formula & space group & system & expt. & theory & result \\
\hline
rhombohedral Ag3 As2 Rb3 & No. 166 & - & - & r2SCAN+rVV10 & mass per unit volume 5.20 g/cm^3; decomposition energy (negative if stable) -40 meV/atom; cohesive energy E$_c$ 2.68 eV per atom \\
delafossite AgScO$_2$ & - & - & - & r2SCAN+rVV10 & mass per unit volume 5.63 g/cm^3; cohesive energy E$_c$ 5.80 eV per atom \\
Ca5HO4 & I4/m & - & - & r2SCAN+rVV10 & mass per unit volume 3.17 g/cm^3; decomposition energy (negative if stable) 138 meV/atom; cohesive energy E$_c$ 5.07 eV per atom; Fermi-level density of states 0.40 per eV per atom \\
rhombohedral Ca1 F3 O1 Y1 & No. 160 & - & - & DFT-r2SCAN & mass per unit volume 4.25 g/cm^3; decomposition energy (negative if stable) 36 meV/atom; cohesive energy E$_c$ 6.14 eV per atom \\
orthorhombic Ag1 Sn2 Y5 & No. 63 & - & - & DFT-r2SCAN & mass per unit volume 5.80 g/cm^3; decomposition energy (negative if stable) 42 meV/atom; cohesive energy E$_c$ 4.37 eV per atom; Fermi-level density of states 0.56 per eV per atom \\
Cu6Ga4S9 & Cm & - & - & DFT (LDA) & mass per unit volume 4.85 g/cm^3; Fermi-level density of states 0.02 per eV per atom \\
monoclinic P3 Tc2 & No. 12 & - & - & DFT-r2SCAN & mass per unit volume 6.69 g/cm^3; decomposition energy (negative if stable) -6 meV/atom; cohesive energy E$_c$ 5.13 eV per atom; Fermi-level density of states 0.27 per eV per atom \\
T′-La$_2$PdO$_4$ & No. 139 & - & density 7.177 g/cm³ (powder, X-ray) & DFT-r2SCAN & mass per unit volume 7.16 g/cm^3; decomposition energy (negative if stable) 43 meV/atom; cohesive energy E$_c$ 6.15 eV per atom; Fermi-level density of states 0.39 per eV per atom \\
delafossite silver gallate & No. 166 & - & - & DFT-r2SCAN & mass per unit volume 7.27 g/cm^3; decomposition energy (negative if stable) -63 meV/atom; cohesive energy E$_c$ 4.27 eV per atom \\
trigonal I3 Mg2 & No. 162 & - & - & r2SCAN+rVV10 & mass per unit volume 3.86 g/cm^3; decomposition energy (negative if stable) 254 meV/atom; cohesive energy E$_c$ 2.44 eV per atom \\
KBiIr2O6 & R-3 & - & - & DFT-r2SCAN & mass per unit volume 7.03 g/cm^3; decomposition energy (negative if stable) 71 meV/atom; cohesive energy E$_c$ 4.54 eV per atom \\
tetragonal La2 Ni1 Sb4 & No. 115 & - & - & DFT-r2SCAN & mass per unit volume 7.05 g/cm^3; cohesive energy E$_c$ 4.18 eV per atom; Fermi-level density of states 0.505 per eV per atom \\
cubic F6 Rb1 Sc1 Zn1 & No. 216 & - & - & DFT-r2SCAN & mass per unit volume 3.81 g/cm^3; decomposition energy (negative if stable) 33 meV/atom; cohesive energy E$_c$ 4.70 eV per atom \\
tetragonal Cu1 Ga1 Mg2 Se4 & No. 121 & - & - & r2SCAN+rVV10 & mass per unit volume 4.35 g/cm^3; decomposition energy (negative if stable) 42 meV/atom; cohesive energy E$_c$ 3.68 eV per atom \\
Ac2ThN2 & P-3m1 & no spin & - & DFT-r2SCAN & mass per unit volume 9.63 g/cm^3; cohesive energy E$_c$ 5.67 eV per atom; Fermi-level density of states 0.836 per eV per atom \\
NiAs-type rhodium monotelluride & - & - & - & DFT-r2SCAN & mass per unit volume 9.58 g/cm^3; cohesive energy E$_c$ 4.20 eV per atom; Fermi-level density of states 0.58 per eV per atom \\
tetragonal B2 C1 Ir2 Th1 & No. 139 & - & - & DFT-r2SCAN & mass per unit volume 13.89 g/cm^3; decomposition energy (negative if stable) -64 meV/atom; cohesive energy E$_c$ 7.44 eV per atom; Fermi-level density of states 0.20 per eV per atom \\
CsRaBaPt & P3m1 & - & - & r2SCAN+rVV10 & mass per unit volume 5.03 g/cm^3; cohesive energy E$_c$ 3.14 eV per atom; Fermi-level density of states 0.687 per eV per atom \\
hexagonal Ba1 Cu1 Sb1 & No. 194 & - & - & r2SCAN+rVV10 & mass per unit volume 6.22 g/cm^3; decomposition energy (negative if stable) -22 meV/atom; cohesive energy E$_c$ 3.89 eV per atom \\
β-TaON & P21/c & - & - & r2SCAN+rVV10 & mass per unit volume 11.02 g/cm^3; decomposition energy (negative if stable) -81 meV/atom; cohesive energy E$_c$ 7.57 eV per atom \\
Sr13Ti12GeO39 & R-3 & - & - & DFT-r2SCAN & mass per unit volume 5.20 g/cm^3; decomposition energy (negative if stable) 2 meV/atom; cohesive energy E$_c$ 6.37 eV per atom \\
monoclinic Ge2 Hf1 Zr1 & No. 11 & - & - & DFT-r2SCAN & mass per unit volume 9.33 g/cm^3; decomposition energy (negative if stable) 1 meV/atom; cohesive energy E$_c$ 5.75 eV per atom; Fermi-level density of states 0.16 per eV per atom \\
tetragonal Ac2 La3 Ni6 Si6 & No. 139 & treated as non-magnetic & - & r2SCAN+rVV10 & mass per unit volume 6.97 g/cm^3; cohesive energy E$_c$ 5.33 eV per atom; Fermi-level density of states 0.756 per eV per atom \\
RbScO2 & R-3m & - & - & BEEF-vdW & mass per unit volume 4.43 g/cm^3 \\